revPBE predicts that ordered InSb0.75As0.25 [P-43m] (remark: doubtful) has a maximum phonon frequency at Γ (simulation cell) of 169.1 cm^-1.
rigid-ion Morse (force field) predicts that Sn2TiSiO8 [Pm] has a maximum phonon frequency at Γ (simulation cell) of 905.1 cm^-1.
r²SCAN predicts that LaGd3Pt4Bi4 [P-43m] has a maximum phonon frequency at Γ (simulation cell) of 152.7 cm^-1, a largest local magnetic moment (spin contribution) of 7.045 μ_B and a mixing enthalpy with respect to F-43m GdPtBi and F-43m LaPtBi of 6.031 meV per atom.
GGA-PBE gives Zr2Co2BiSb [P-4m2] a maximum phonon frequency at Γ (simulation cell) of 246.5 cm^-1 and a mixing enthalpy with respect to F-43m ZrCoBi and F-43m ZrCoSb of 3.489 meV per atom.